- the reaction H2O2* → OOH* + H* on Ir(111) precovered with 1.9 (MeCp) per nm², 1.61 nm² cell: r2SCAN+rVV10//rev-vdW-DF2 (remark: the same calculation in rev-vdW-DF2 missed its lab check on clean surfaces' barriers; the clean surface's cell may differ in width) change in transition-state energy from the clean surface, with both energies relative to the gas -0.18 eV
- the reaction CH3CH2I* → CH3CHI* + H* on Mo(110) precovered with 10.7 F per nm², 1.12 nm² cell: optB88-vdW//rev-vdW-DF2 (remark: the same calculation in rev-vdW-DF2 missed its lab check on clean surfaces' barriers; the layer has a lower arrangement that the search missed; the layer rearranges into a higher form than its reference, and a lower one may exist; the clean surface's value is doubtful) change in transition-state energy from the clean surface, with both energies relative to the gas 1.18 eV